## Sn5P6O24 (R3)
hybrid DFT (HSE06) results
computed electronic band gap: 5.29 eV

## Sn2CdBeP4 (I-4)
derived from a search for surface states (r2SCAN) results
remark: may differ on a face or cut of like energy
surface band gap as a percentage of the bulk gap at the semi-local level: 59 %